r2SCAN + T-matrix and Boltzmann transport gives P incorporated on the Al sublattice ($\mathrm{P_{Al}}$) in α-Al$_2$O$_3$ (uncharged defects at 1E20/cm3, mean over crystal directions) (remark: this method missed its lab check) a lattice thermal conductivity κ$_L$ at 300 K for a boundary mean free path of 20 nm of 11.0 W m-1 K-1, a lattice thermal conductivity κ$_L$ at 300 K for a boundary mean free path of 100 nm of 17.7 W m-1 K-1 and a lattice thermal conductivity κ$_L$ at 300 K for a boundary mean free path of 1000 nm of 26.2 W m-1 K-1. RPBE predicts that NiAs-type NiBi (P6$_3$/mmc) has a lattice constant a of 4.2235 angstrom and a c of 5.3052 angstrom. Experimentally, it has a = 4.078, c = 5.371 Å (NiAs type). HSE06 on r2SCAN+rVV10 geometries predicts that polar o-phase (Pca21) HfO$_2$ containing uncompensated O vacancies at a site concentration of 1.56% ((001) film at -2% biaxial strain, Hf32O63 cell, lowest unconstrained path found for polarization reversal in 32 formula units) has a calculated VBM–CBM gap (at the transition state) of 2.83 eV. ωB97M-V//r2SCAN+rVV10 predicts that an inhibitor layer of (dimethylamino)trimethylsilane (bound by SiMe3(NMe2) + H* → SiC3H9* + C2H7N) on amorphous InGaZnO$_4$ surface bearing 6.9 OH groups per nm² (simulation cell cross-section 1.16 nm²) (remark: r2SCAN+rVV10 missed its lab check on layers' densities and losses; one patch of a glass that a learned potential made; the slab has a lower form) has a reaction energy per added molecule from 0 to 0.9 per nm² of -1.09 eV, a reaction energy per added molecule from 0.9 to 1.7 per nm² of -1.03 eV, a reaction energy per added molecule from 1.7 to 2.6 per nm² of -1.02 eV, a reaction energy per added molecule from 2.6 to 3.4 per nm² of -0.71 eV and a reaction energy per added molecule from 3.4 to 4.3 per nm² of 0.47 eV. RPBE gives S substituting for Ni at the Σ7 (321)[-111] symmetric tilt grain boundary in CsCl-type NiAl (one solute atom per 0.92 nm²) (remark: not checked against measurements) a lowest segregation energy, referenced to a substitutional site in bulk NiAl (negative values favour segregation) of -1.36 eV. r2SCAN+rVV10 predicts that Mo(CO)6 adsorbed on a full inhibitor layer of trichloro(propyl)silane (bound by Si(nPr)Cl3 → SiC3H7* + 3 Cl*; 1.3 per nm²), less one molecule per cell, on bare W(110) (1.48 nm² cell) (remark: not checked against measurements; the adsorbed molecule has taken so much charge that it has all but reacted) has an adsorption energy of the intact molecule, negative when bound of -5.52 eV. HSE06-D3(BJ)//r2SCAN+rVV10 gives the reaction Si2H5* → SiH2* + SiH3* (decomposition of an adsorbed fragment; the group's SiH3 moves to a surface Ge atom that is three or more bonds from its site, and its Si atom bonds to a surface Ge atom that is two bonds from its site) at the two atoms of one dimer (Ge-Si2H5 and Ge-H) on Ge monolayer on Si(001)-(2×1), bare except at the reaction site (periodic surface cell, 2.36 nm²) (remark: not checked against measurements) a reaction energy to the product, at the best site found of -0.48 eV. optB86b-vdW on r2SCAN geometries gives Cu impurity in Ta (Im$\bar{3}$m) (remark: the same calculation in r2SCAN missed its lab check) a Q$_{int}$ (equilibrium, from the most stable site) of 3.03 eV. ωB97M-V//ωB97X-D3(BJ) gives the gas-phase dissociative ionization e⁻ + Pt(CO)2(NCMe) → Pt(CO)(NCMe)⁺ + CO + 2 e⁻ (NCMe: acetonitrile) (remark: not checked against measurements; far from the other functionals) a reaction threshold energy from thermochemistry at 0 K of 8.12 eV. HISS predicts that an O vacancy with added N near the interface of amorphous Al2O3 on amorphous InGa3Zn2O8 (5.2 Å into the amorphous Al2O3 from interface 1) (remark: one site in one model; shallow levels aren't counted) has an equilibrium charge state for E$_F$ = E$_{VBM}$ of a-InGa$_3$Zn$_2$O$_8$ of 3 e and a most stable charge state when E$_F$ lies at the CBM of a-InGa$_3$Zn$_2$O$_8$ of -1 e. r2SCAN+rVV10 gives a loss peak (mostly the O-H stretch of weakly hydrogen-bonded OH bonded to Si) in the infrared difference spectrum (after less before, reacting groups only, field normal to the surface, 20 cm-1 line width) of the step O-H* + SiMe2(NMe2)2 → O-SiMe(NMe2)2* + CH4 on SiO$_2$(101) (α-cristobalite, 4.9 single silanols/nm²) (supercell cross-section 1.6 nm²) (remark: not checked against measurements; the product may have lower forms) a decrease in IR intensity per cell (single-line equivalent, matched by peak height) of 35 km/mol. r2SCAN+rVV10 predicts that one NH3 molecule in Si$_{32}$C$_{16}$O$_{48}$H$_{32}$ supercell representing OSG (SiCOH) with one CH$_2$ bridge per three oxygen bridges (transition state at a single cell's bottleneck: centre to nearest atom of the empty glass 1.67 Å, shortest guest–glass separation H···O 2.08 Å) (remark: the glass is a bond-switching model) has a highest harmonic frequency of the guest (host atoms fixed) of 3620 1/cm, a harmonic wavenumber ν̃ of the 2nd highest guest mode in a rigid glass matrix of 3540 1/cm, a 3rd highest harmonic vibrational wavenumber of the guest in the rigid glass of 3450 1/cm, a 4th highest harmonic frequency of the guest (host atoms fixed) of 1660 1/cm, a 5th highest harmonic frequency of the guest (host atoms fixed) of 1640 1/cm and a 6th highest harmonic frequency of the guest (host atoms fixed) of 1130 1/cm. r2SCAN gives substitutional Re ($\mathrm{Re_{C}}$) in cubic diamond (C) (in the q = -1 charge state) a d(Re–C) for the 4 closest C atoms of 1.84 angstrom and a harmonic rhenium–carbon stretch constant for the 4 closest carbon atoms of 35.2 eV/Å². ωB97M(2)//PBE0-D3(BJ) predicts that the gas-phase reaction ZrCl3(NH2) → ZrCl2(NH2) + Cl (remark: not checked against measurements) has a bond-breaking enthalpy at 298 K of 479.1 kJ mol⁻¹. rev-vdW-DF2 predicts that Ta((CH3)3CN)(CH3NCH2)(N(CH3)2)2 adsorbed on Si-terminated TaSi2(10-12) has a net Bader charge of the adsorbate of -0.89 e, a Δφ on adsorption at 2.04 nm² per adsorbate of -1.11 eV and a highest harmonic vibrational frequency of the adsorbate of 3070 1/cm. r2SCAN+rVV10//rev-vdW-DF2 predicts that the reaction MoHCp(CO)3* + O* → MoHCp(CO)2* + CO2* on Mo(110) (remark: the same calculation in rev-vdW-DF2 missed its lab check; only an estimate, as no saddle converged) has an E$_{TS}$ − E$_{IS}$, with the reactants adsorbed separately as the initial state of 1.77 eV. optB88-vdW//r2SCAN+rVV10 gives the reaction Ru(tmm)(CO)3 → Ru(tmm)(CO)2* + CO (Ru(tmm)(CO)3 = tricarbonyl(trimethylenemethane)ruthenium) at a full inhibitor layer of bis(dimethylamino)dimethylsilane (bound by SiMe2(NMe2)2 + H* → SiC4H12N* + C2H7N; 1.9 per nm²), less one molecule per cell, on disordered RuO$_2$ layer on Ru(0001), with 3.8 OH per nm² (a model of ruthenium's native oxide) (simulation cell cross-section 1.57 nm²) (remark: not checked against measurements; its electronic state is in doubt; one patch of a glass that a learned potential made) a ΔE$_{rxn}$ (separated reactants → adsorbed products) of -0.23 eV and a reaction energy to the fully separated products, referenced to the separated reactants of 0.13 eV. PBEsol predicts that Hf-substituted perovskite CaTiO$_3$ (3 Hf on Ti sites per 8 formula units) (one stress-free quasi-random supercell, space group: P1, pseudocubic axes: a ≤ b ≤ c, single domain, temperature: 0 K, strain: fixed) (remark: the same calculation in r2SCAN+rVV10 missed its lab check; the field probably drives it into or near another form; the cell is polar, so this may be a frozen ferroelectric's response; r2SCAN+rVV10 overestimates undoped CaTiO3's permittivity) has an a-axis relative permittivity between −1 and +1 MV/cm of 91.6, a P(1 MV/cm) − P(0) along a in the stiffer sense of 5.43 μC/cm2, a dielectric energy density under 1 MV/cm applied in the less polarizable sense along a of 2.58 J/cm³, an induced dipole moment per unit volume along a at 1 MV/cm (softer bias polarity) of 10.61 μC/cm2 and an energy storage density at 1 MV/cm along the a axis, in the softer sense of 5.65 J/cm³. r2SCAN+rVV10 predicts that pyridine adsorbed on Si(111), with one H on each top Si atom (coverage 0.87 per nm², intact) (remark: not checked against measurements) has an E$_{ads}$ (negative for stable adsorption) of -0.30 eV. ωB97M-V//r2SCAN+rVV10 gives the reaction In* + MoF6(g) → [1 Mo in In's place, with 3 F adsorbed]* + InF3(g) at a top In atom (originally bonded to 5 O) on clean In$_2$O$_3$(111) slab with the bixbyite structure (1.78 nm^2 surface supercell) (remark: not checked against measurements) a ΔE$_{rxn}$ of the conversion of -1.43 eV. r2SCAN+rVV10 gives the reaction Ti-O + H2 → Ti-H + H-O of one molecule with one Ti-O bond in amorphous TiO2 (at one 2.22 Å bond picked as typical, with the attacked Ti bonded to 6 O, and the leaving O to 4 Ti at angles of 101°, 109° and 141° to the bond, in the product) (remark: a learned potential made the glass; other bonds change too; reducing the cations instead may be far more favourable) a distance of the departing oxygen atom from the attacked titanium atom of 3.14 angstrom, a Ti–H distance (attacked atom to the molecule's attacking atom) of 1.93 angstrom, a H–H separation between the attacking and transferring atoms of the molecule of 1.60 angstrom and a r(leaving O···transferred H) of 0.98 angstrom. CCSD(T)//ωB97X-D3(BJ) gives the gas-phase dissociative electron attachment e⁻ + Al(MeCp) → Al + MeCp⁻ (remark: not checked against measurements) a reaction threshold energy from thermochemistry at 0 K of 2.28 eV. r2SCAN+rVV10 predicts that the band of the Mo-Cl stretch of Cl bonded to Mo and Ru (one mode per cell) at the reacting site after the step MoOCl4 → MoOCl3* + Cl* on bare Ru(0001) (1.0 nm² cell) (remark: not checked against measurements; the product may have lower forms) has an infrared intensity per cell for polarization perpendicular to the surface of 1.8 km/mol. r2SCAN+rVV10 predicts that calcium-doped ZrO$_2$, antipolar orthorhombic phase (Pbca), 6.25% of cation sites doped, 3.12% of oxygen sites vacant as compensation (stress-free, Zr$_{30}$Ca$_2$O$_{62}$ SQS supercell, one configuration) has an average AIM (Bader) charge of Ca of 1.59 e, an average AIM (Bader) charge of Zr of 2.68 e and an average AIM (Bader) charge of O of -1.35 e. scalar-relativistic r2SCAN predicts that a neutral Cr atom interacting with a neutral Nb atom in vacuum (lowest electronic state found, positive when Nb carries the partial positive charge) has a dipole moment at a separation of 0.25 Å of 4.59 D, a dipole moment at a separation of 0.3 Å of 2.40 D, a dipole moment at a separation of 0.35 Å of 1.96 D, a dipole moment at a separation of 0.4 Å of 1.17 D, a dipole moment at a separation of 0.45 Å of -1.00 D and a dipole moment at a separation of 0.5 Å of -2.48 D. PBEsol + Boltzmann transport with a constant mean free path predicts that NiRhP (P4/nmm) (r2SCAN-relaxed structure) (remark: not checked against measurements) has an orbital contribution to the transverse MR ratio (3-axis avg., B·λ = 100 T·nm) of 1.2 %, an orbital contribution to the transverse MR ratio (3-axis avg., B·λ = 1000 T·nm) of 39 %, a longitudinal orbital magnetoresistance Δρ/ρ at Bℓ = 100 T nm, averaged over three axes of 1.3 % and a longitudinal orbital magnetoresistance Δρ/ρ at Bℓ = 1000 T nm, averaged over three axes of 24 %. r2SCAN+rVV10 predicts that a 5-layer stack of MoSe2 in AbA BcB AbA BcB AbA stacking (sites lettered from the bottom, anions in capitals) has a Δz between the facing atomic planes of layers 1 and 2 (bottom layer = 1) of 3.252 angstrom, a Δz between the facing atomic planes of layers 2 and 3 (bottom layer = 1) of 3.246 angstrom, a Δz between the facing atomic planes of layers 3 and 4 (bottom layer = 1) of 3.246 angstrom and a Δz between the facing atomic planes of layers 4 and 5 (bottom layer = 1) of 3.252 angstrom. r2SCAN+rVV10 on r2SCAN geometries gives an added V atom in a-SiO$_2$ (net charge 0, mean of per-cell minimum-energy sites) (remark: not checked against measurements; a learned potential made the glass) a solution energy with bulk vanadium as the reference state of 2.62 eV and an incorporation energy relative to an isolated V atom of -2.29 eV. r2SCAN+rVV10 predicts that an isolated slab with 12 metal-atom layers built from bulk P21/c ZrO$_2$ in the (001) orientation (zero adsorbate coverage) (remark: not checked against measurements) has a mean bond distance from surface O to its 2 nearest-neighbor cations of 2.04 angstrom, a mean net Bader charge of surface O coordinated to 2 metal atoms of -1.28 e, a mean bond distance from surface O to its 3 nearest-neighbor cations of 2.06 angstrom, a mean net Bader charge of surface O coordinated to 3 metal atoms of -1.29 e, a mean bond distance from surface O to its 4 nearest-neighbor cations of 2.25 angstrom and a mean net Bader charge of surface O coordinated to 4 metal atoms of -1.38 e. PBEsol predicts that the band of the Ga-N stretch of NH3 bonded to Ga (3 modes per cell) on GaN(0001) covered by 3/4 ML NH$_2$ + 1/4 ML NH$_3$ at Ga atop sites (supercell cross-section 1.0 nm²) (remark: the slab has an unscreened polarization field) has an intensity-weighted mean harmonic frequency of 476 1/cm. r2SCAN+rVV10 predicts that La incorporated on the Ge sublattice ($\mathrm{La_{Ge}}$) in cristobalite-like GeSe$_2$ (I$\bar{4}$2d) has a lanthanum Bader net charge at a total defect charge of +1 of 1.82 e and a lanthanum Bader net charge at a total defect charge of -1 of 1.78 e. HSE06 on r2SCAN+rVV10 geometries gives rock salt GaN with Zn on 25% of the cation sites and Si on 25% of the cation sites (stress-free, one quasi-random Ga24Zn12Si12N48 cell) (remark: not checked against measurements) a valence band top measured from that of the wurtzite phase, using anion alignment of -0.18 eV and a shift of the conduction band minimum from its wurtzite-phase value, referenced to the anions of -0.56 eV.